Calculated properties

CFLa in C2/m was studied in r²SCAN, where its resistivity times mean free path along worst axis equals 248 ×10⁻¹⁶ Ω m².
In2ScZr5 in Pbam was studied in r²SCAN, where its states at the Fermi level per eV per atom of its element (Sc 3d) equals 1.00, its states at the Fermi level per eV per atom of its element (Zr 4d) equals 1.11, its states at the Fermi level per eV per atom of its element (In 5s) equals 0.010 and its states at the Fermi level per eV per atom of its element (In 5p) equals 0.19.
Within r²SCAN, Ag2Ca2Sn3 in Cmcm is found to have a permittivity at 633 nm (ε1) of 9.5 and a permittivity at 633 nm (ε2) of 21.
Mn15O24Sn in R-3 was studied in r²SCAN+U, where its states at the Fermi level per eV per atom of its element (Mn 3d) equals 0.14, its states at the Fermi level per eV per atom of its element (Sn 5s) equals 0.013, its states at the Fermi level per eV per atom of its element (Sn 5p) equals 0.004 and its states at the Fermi level per eV per atom of its element (O 2p) equals 0.062.
Within HSE, K2Fe(TeO4)2·2H2O in P-1 is found to have a calculated band gap of 1.66 eV.
Within r²SCAN+rVV10, C26H38N4NiO4 in P-1 is found to have an energy above hull of 167 meV/atom, a cohesive energy of 4.62 eV/atom and a density of 1.47 g/cm³.
Ca5S6Sr in C2/m was studied in r²SCAN, where its distance to the next valence band equals 0.00 eV.
Within r²SCAN, C2GaTa4 in Cmcm is found to have an elastic constant (C44) of 98.3 GPa, an elastic constant (C55) of 159 GPa and an elastic constant (C66) of 193 GPa.